With r²SCAN on r²SCAN+rVV10 geometries, we obtain for an O atom (in Cl3HfOZn; bonded to Zn and Hf) of the adsorbed product of the step Zn-O-H* + HfCl4 → Zn-O-HfCl3* + HCl (earlier: ZnMe2 binds at O-H and loses Me as CH4, then H2O replaces the grafted group's Me with OH, releasing CH4) on hydroxylated α-cristobalite SiO2(101) (single silanols, 4.9 OH/nm²) (surface coverage 0.61 nm⁻²) (remark: the product may have lower forms) a net Bader charge of the oxygen atom in the ground state of -1.17 e, a net Bader charge of the core-ionized oxygen atom, core-hole charge included of -0.70 e and an adsorbate's uptake of Bader electrons in response to core ionisation (overstates the charge transfer) of 0.13.
Calculations on oxygen-site tellurium in baddeleyite-type HfO2 (charge 0, on the O site with 3 Hf at 2.04 to 2.14 Å, atom: O with 3 Hf at 2.03 to 2.38 Å, 2.8 Å from the defect) with r2SCAN yield a net Bader charge on O in the ground state of -1.31 e and a change in O Bader charge relative to the perfect crystal of -0.02 e.
With r²SCAN on r²SCAN+rVV10 geometries, we obtain for a surface O atom (bonded to 3 Al, and to W of the adsorbate; level with the adsorbate-free surface's top heavy atom; one of 2 alike) beside reacted WF6 (split into F4W (on Al and O) and 2 × F (on Al)) on bare (0001) surface of α-Al2O3 (surface coverage 0.73 nm⁻²) (remark: other products may be lower) a net Bader charge of the oxygen atom in the ground state of -1.48 e, a net Bader charge of the core-ionized oxygen atom, core-hole charge included of -0.90 e and a range of initial-state O 1s core-level shifts among like atoms (max − min) of 0.15 eV.
Calculations on Cu on Zn's site next to Si on Zn's site in wurtzite ZnO [P63mc] (charge +1, atom: O with 1 Si at 1.63 Å and 2 Zn at 2.03 to 2.04 Å, 1.6 Å from the defect) with r2SCAN yield a net Bader charge on O in the ground state of -1.50 e and a change in O Bader charge relative to the perfect crystal of -0.23 e.
With r2SCAN, we obtain for the oxygen self-interstitial in bixbyite Y2O3 (in the q = 0 charge state) a Bader charge of one O atom 4.3 Å from the defect center of -1.46 e and a Bader charge of one Y atom 4.8 Å from the defect center of 2.19 e.
With r²SCAN on r²SCAN+rVV10 geometries, we obtain for a surface O atom (bonded to 2 H and Zr; donating an H bond to S; 0.4 Å above the adsorbate-free surface's top heavy atom) beside reacted PhSH (split into C6H5S (on Zr) and H (on O)) on hydroxylated monoclinic ZrO2(-111), with 4.5 bridging OH per nm² (coverage 0.75 per nm²) (remark: other products may be lower) a net Bader charge of the oxygen atom in the ground state of -1.33 e and a net Bader charge of the core-ionized oxygen atom, core-hole charge included of -0.87 e.
Calculations on oxygen in an interstitial position in wurtzite GaN [P63mc] (charge 0, atom: O with 1 N at 1.46 Å and 2 Ga at 1.81 to 1.95 Å, part of the defect) with r2SCAN yield a net Bader charge on O in the ground state of -0.95 e.
With r²SCAN on r²SCAN+rVV10 geometries, we obtain for an O atom (in C2H2F3O2; bonded to C, and to 3 Ru of the surface) of reacted CF3COOH (turned into C2H2F3O2 (with H from the slab, on Ru)) on H_fcc/Ru(0001) at θ_H = 1 (surface coverage 0.99 nm⁻²) (remark: other products may be lower) a net Bader charge of the oxygen atom in the ground state of -1.08 e, a net Bader charge of the core-ionized oxygen atom, core-hole charge included of -0.71 e and an adsorbate's uptake of Bader electrons in response to core ionisation (overstates the charge transfer) of 0.52.